Simulation summary

Formula, Case, Functional, Net spin on the atom (in its Voronoi cell) [electrons], Net s spin on the atom (in its PAW sphere) [electrons], Net p spin on the atom (in its PAW sphere) [electrons]
Si-I, "In–vacancy complex (In_Si–v_Si), charge -2, spin 1/2, about C2h symmetry, nucleus: Si with 3 Si at 2.34 to 2.38 Å and 1 In at 2.81 Å, 3.76 Å from the atom with the most spin, mean of 2 alike", DFT-HSE06, -0.011, -0.004, -0.003